Calculated properties

a-InGaZnO$_{4}$ (6.9 OH/nm²), reaction [C6H5N]H* + Ru(EtCp)2 → [C6H5N]Ru(EtCp)* + EtCpH (Ru(EtCp)2 = bis(ethylcyclopentadienyl)ruthenium) at a full inhibitor layer of aniline (bound by aniline + OH* → C6H6N* + H2O; 4.3 per nm²), less one molecule per cell,, 1.16 nm² cell, gas at 10 Pa / transition-state theory on HSE06-D3(BJ)//r2SCAN+rVV10 (remark: not checked against measurements; a higher saddle may lie on the way; crowded by its periodic images; one patch of a glass that a learned potential made; the slab has a lower form; with estimated vibrations) / lg(r$_{net}$ / s⁻¹) per site, competing pathways excluded, T = 150 °C -46.3 / lg(r$_{net}$ / s⁻¹) per site, competing pathways excluded, T = 250 °C -37.8 / lg(r$_{net}$ / s⁻¹) per site, competing pathways excluded, T = 350 °C -32.0
bare W(110) slab, reaction MoO2Cl2 → MoO2Cl* + Cl* at a full inhibitor layer of butanethiol (bound by BuSH → C4H9S* + ½ H2; 6.1 per nm²), less one molecule per cell,, 1.48 nm² cell, gas at 10 Pa / transition-state theory on rev-vdW-DF2//r2SCAN+rVV10 (remark: not checked against measurements; from a constrained structure, not a true saddle; the adsorbed precursor is ionized, so this holds only at about one per cell; the inhibitors move aside, over an unknown barrier; the reference layer relaxed to a lower form; the top may be a constrained point on the way into the layer; with estimated vibrations) / lg(r$_{net}$ / s⁻¹) per site, competing pathways excluded, T = 250 °C 3.9 / lg(r$_{net}$ / s⁻¹) per site, competing pathways excluded, T = 400 °C 3.1 / lg(r$_{net}$ / s⁻¹) per site, competing pathways excluded, T = 550 °C 2.5